First-principles data

formula, symmetry, system, method, remark, result
intermetallic HfPt2, -, "film, in (101) orientation,, about 13 Å thick ({301} on the underlying tetragonal axes)", DFT (PBEsol), -, unit cell dimension a 3.421 Å; b-axis length 9.295 Å; mean nearest-neighbor separation 2.722 Å; distance between the outermost atomic planes 11.44 Å
intermetallic CaCo4In6(001) slab, I-42m, 9.5 Å film, HSE06 hybrid DFT, -, average DOS within approximately ±0.2 eV of the Fermi level 0.370 states/eV per atom; largest on-site spin moment 1.853 μ_B
magnesium iridium aluminum boride Mg2Ir5AlB2, P4/mbm, -, r2SCAN meta-GGA, -, unit cell dimension a 9.384 Å; unit cell dimension c 2.922 Å
yttrium fluoroselenide (YSeF), Pnma, "H_i× center, 24-atom cell, from the pure elements", MACE-MPA-0+D3(BJ) (machine-learned potential), -, E_form 1.08 eV
intermetallic Ni2AuCu8(001) slab, C2/m, 5.5 Å film, HSE06 hybrid DFT, -, vacuum work function 4.32 eV
calcium scandium selenide CaScSe2, R-3m, "(10-10)-oriented surface, 4.5 Å film", DFT (PBEsol), -, surface formation energy 0.85 J/m²
LiFeSn2O6, C2/c, "Ru substituting for Fe, 1 in 4", HSE06 hybrid DFT, not the ground state, theoretical HOMO-LUMO energy gap ΔEHL 1.743 eV; total spin magnetic moment of the cell 16 μ_B; largest on-site spin moment 4.156 μ_B
Cd2Hg3S2Se3, Cm, -, CAM-B3LYP, -, theoretical VBM–CBM gap 3.20 eV
yttrium palladium germanide YPdGe2, Cmcm, -, DFT (PBEsol), -, average DOS within approximately ±0.2 eV of the Fermi level 0.317 states/eV per atom
V15Pt, Pm-3m, "neutral H interstitial, 32-atom cell", r2SCAN meta-GGA, -, maximum host-atom displacement Δr_max 0.089 Å
La2GeMoO8, I-4, "V_Mo× center, 48-atom cell, from the pure elements", AM05, doubtful: it includes the strain energy of another functional's geometry, E_form 17.13 eV
Ti2FePt2CuAl2, P-4m2, "Ni_Cu center, 1 in 4", r²SCAN+rVV10, doubtful: it includes the strain energy of another functional's geometry, ΔE_sub -0.36 eV
tantalum niobium molybdenum phosphide TaNbMoP3, Cm, "(010)-oriented surface, 9.8 Å film", DFT (PBEsol), -, surface formation energy 2.71 J/m²
IrAsTe(010) slab, Pca21, 6.2 Å film, DFT (PBEsol), -, conduction band minimum below the vacuum level 4.43 eV
magnesium manganese hafnium selenide MgMnHfSe4, Imma, -, BEEF-vdW, -, largest on-site spin moment 4.226 μ_B
ordered In0.8Al0.2As0.4Sb0.6(100) slab, Imm2, 6.6 Å film, r2SCAN meta-GGA, -, conduction band minimum below the vacuum level 4.52 eV
intermetallic IrCo(11-20) slab, P-6m2, 7.9 Å film, HSE06 hybrid DFT, -, average DOS within approximately ±0.2 eV of the Fermi level 0.276 states/eV per atom; spin polarisation of the electronic states near the Fermi level 23.45 %; largest on-site spin moment 2.400 μ_B
ordered Hf0.5Ti1.5CN, P4mm, -, SevenNet-l3i5 (machine-learned potential), -, E_f -1.31 eV per atom
AgAlSeS, I212121, -, DFT (PBEsol), doubtful, harmonic average of the effective mass of holes over crystal directions 0.539 m_0
chromium iron antimonide CrFeSb4, P2/m, "(110)-oriented surface, 11.1 Å film", PBEsol+DMFT, -, theoretical VBM–CBM gap 0.00 eV
intermetallic NbNi4(001) slab, Imma, 6.1 Å film, MGGAC, -, vacuum work function 4.83 eV
scandium silver indium oxide ScAg2InO4, P-3m1, -, BLYP, -, theoretical minimum direct band gap 1.613 eV
calcium nitride (Ca3N2), P-3m1, "(11-20)-oriented surface, 9.6 Å film", DFT (PBEsol), -, ionization energy 2.92 eV
intermetallic SrPd4Ag, F-43m, "V_Pd× center, 24-atom cell", DFT (PBEsol), -, average DOS within approximately ±0.4 eV of the Fermi level 0.649 states/eV per atom